Q: What does r2SCAN meta-GGA give for V2O5 (C2/m)?
A: The electronic permittivity by r2SCAN is 4.72.
Measurements on V2O5 (Pmmn) find an electronic permittivity of 4.